ion-pair production in the gas phase (e + GeCl2(NH2) → GeCl2⁺ + NH2⁻ + e) by PBE0-D3(BJ)//ωB97X-D3(BJ) (remark: not checked against measurements) => thermochemical threshold at 0 K 11.14 eV
gaseous Mo(C4H6)⁻, sextet, anion of: (butadiene)molybdenum by r2SCAN-D4//ωB97X-D3(BJ) (remark: the doublet is spin-contaminated, so the true gap may differ much; a ground state's spin is unsure) => electronic energy of the S = 1/2 state with respect to the S = 5/2 state 0.20 eV
bare Ru(0001), reaction Hf(NMe2)4 → C8H23HfN4* + H* (by C-H scission; Hf(NMe2)4 = tetrakis(dimethylamido)hafnium) at a full inhibitor layer of 1,3-dimethylimidazol-2-ylidene (bound by IMe → C5H7N2* + ½ H2; 3.8 per nm²), less one molecule per cell,, 1.57 nm² cell by r2SCAN+rVV10 (remark: not checked against measurements) => E_TS relative to the separated reactants 0.22 eV, E_TS − E_IS, with the adsorbed state as initial state (IS) 1.30 eV, inhibitor-induced shift in transition-state energy (inhibited minus uninhibited surface, each at its best site) 3.79 eV, reaction energy from the separated reactants to the adsorbed products -0.83 eV
Ge(111), with one H on each top Ge atom, after replacing 0.8 H per nm² by I, 1.25 nm² cell by r2SCAN+rVV10 (remark: this method missed its lab check on level shifts) => vacuum potential energy step change from the unmodified surface, relative to the deep-slab potential 0.27 eV